* CuY2RbS4 in No. 63: hybrid DFT (HSE06) theoretical least direct gap 2.08 eV, theoretical band gap with spin-orbit coupling 1.93 eV
* Ca3Pd4Ge4 in Immm: DFT (r2SCAN) volume 19.0 Å³ per atom
* V2CrCsO7 in No. 13, (100) face: r²SCAN+rVV10 semilocal electron affinity 1.98 eV, semilocal ionisation energy 3.31 eV
* La5Si2Bi2 in No. 64: r²SCAN+rVV10 bulk modulus 57 GPa
* SnAgLa3S7 in No. 173, (0001) face: DFT (r2SCAN) surface energy 0.70 J/m²
* SnGeO4 in No. 109: hybrid DFT (HSE06) formation energy -1.64 eV per atom
* SnHgCu2TeS3 in No. 8, (010) face: DFT (r2SCAN) (remark: on (010), next to Hg and S) barrier to splitting gaseous H2 in r2SCAN 0.843 eV, transition-state energy for splitting H2 in r2SCAN 0.84 eV
* Y3GaO6 in P-1, no spin: DFT (r2SCAN) density 5.47 g/cm³, cohesive energy 6.56 eV/atom
* Al3Zr3C5 in No. 194, interstitial oxygen: DFT (r2SCAN) volume that one added O atom takes up 8.7 Å³, change of the cell's net moment with one O atom added 0.00 μB
* TaV2C in Cm: DFT (r2SCAN) net magnetic moment 0.00 μB per atom
* Ga2AlN3 in Imm2: r²SCAN+rVV10 shear modulus 118 GPa, Young's modulus 297 GPa
* alpha-Mg2SiO4, iron-for-silicon substitution: the study of a defect (r²SCAN, against HSE06's band edges) defect's formation energy in mid-gap, under the growth that favours it 0.81 eV